{"compound": "rhombohedral Ni2AuSn4", "space_group": "R-3m, #166", "system": "geometry optimized at the r²SCAN level", "method": "r2SCAN meta-GGA", "ballistic conductance per area (across the (0001) plane) [×10¹⁵ S/m²]": 0.424, "ballistic conductance per area (across the (10-10) plane) [×10¹⁵ S/m²]": 0.673, "ballistic conductance per area (across the (11-20) plane) [×10¹⁵ S/m²]": 0.650, "ballistic conductance per area (across the (10-11) plane) [×10¹⁵ S/m²]": 0.671}
{"compound": "ZrGa2-type Al2Ti", "system": "at the r2SCAN equilibrium geometry, lattice constants ordered a < c < b", "method": "HSE06 hybrid DFT", "ballistic conductance per area (across the (111) plane) [×10¹⁵ S/m²]": 0.415}
{"compound": "Heusler Ni2CuSn", "system": "geometry optimized at the r²SCAN level", "method": "LAK", "remark": "the lattice has imaginary phonons at 295 K in one or more functionals", "ballistic conductance per area (across the (001) plane) [×10¹⁵ S/m²]": 1.06, "ballistic conductance per area (across the (110) plane) [×10¹⁵ S/m²]": 1.04, "ballistic conductance per area (across the (111) plane) [×10¹⁵ S/m²]": 1.07}
{"compound": "orthorhombic Ni5Ga3Sn2", "space_group": "Cmcm, #63", "system": "at the r2SCAN equilibrium geometry, lattice constants ordered a < c < b", "method": "HSE06 hybrid DFT", "ballistic conductance per area (across the (001) plane) [×10¹⁵ S/m²]": 0.484, "ballistic conductance per area (across the (100) plane) [×10¹⁵ S/m²]": 0.721, "ballistic conductance per area (across the (010) plane) [×10¹⁵ S/m²]": 0.532, "ballistic conductance per area (across the (110) plane) [×10¹⁵ S/m²]": 0.724, "ballistic conductance per area (across the (101) plane) [×10¹⁵ S/m²]": 0.713, "ballistic conductance per area (across the (011) plane) [×10¹⁵ S/m²]": 0.526}
{"compound": "tetragonal SrPd2Si2", "space_group": "I4/mmm, #139", "system": "geometry optimized at the r²SCAN level", "method": "HSE06 hybrid DFT", "ballistic conductance per area (across the (001) plane) [×10¹⁵ S/m²]": 0.640, "ballistic conductance per area (across the (100) plane) [×10¹⁵ S/m²]": 0.689, "ballistic conductance per area (across the (110) plane) [×10¹⁵ S/m²]": 0.660, "ballistic conductance per area (across the (101) plane) [×10¹⁵ S/m²]": 0.694, "ballistic conductance per area (across the (111) plane) [×10¹⁵ S/m²]": 0.675}
{"compound": "orthorhombic YAu", "space_group": "Cmcm, #63", "system": "at the r2SCAN equilibrium geometry, lattice constants ordered a < c < b", "method": "r2SCAN + spin-orbit coupling", "ballistic conductance per area (across the (001) plane) [×10¹⁵ S/m²]": 0.378, "ballistic conductance per area (across the (100) plane) [×10¹⁵ S/m²]": 0.445, "ballistic conductance per area (across the (010) plane) [×10¹⁵ S/m²]": 0.364, "ballistic conductance per area (across the (110) plane) [×10¹⁵ S/m²]": 0.450, "ballistic conductance per area (across the (101) plane) [×10¹⁵ S/m²]": 0.467, "ballistic conductance per area (across the (011) plane) [×10¹⁵ S/m²]": 0.377}
{"compound": "Heusler Pd2ScAl", "space_group": "Fm-3m", "method": "GGA-PBEsol", "remark": "not checked against measurements; the lattice has imaginary phonons at 295 K in one or more functionals", "ballistic conductance per area (across the (001) plane) [×10¹⁵ S/m²]": 0.673, "ballistic conductance per area (across the (110) plane) [×10¹⁵ S/m²]": 0.785, "ballistic conductance per area (across the (111) plane) [×10¹⁵ S/m²]": 0.857, "ballistic conductance per area (mean over all planes) [×10¹⁵ S/m²]": 0.780}
{"compound": "orthorhombic Lu3Pd2Ga9", "space_group": "Immm, #71", "system": "structure optimized with r2SCAN, axes chosen so that c > b > a", "method": "LAK", "ballistic conductance per area (across the (001) plane) [×10¹⁵ S/m²]": 0.169, "ballistic conductance per area (across the (100) plane) [×10¹⁵ S/m²]": 0.221, "ballistic conductance per area (across the (010) plane) [×10¹⁵ S/m²]": 0.190, "ballistic conductance per area (across the (110) plane) [×10¹⁵ S/m²]": 0.224, "ballistic conductance per area (across the (101) plane) [×10¹⁵ S/m²]": 0.215, "ballistic conductance per area (across the (011) plane) [×10¹⁵ S/m²]": 0.199}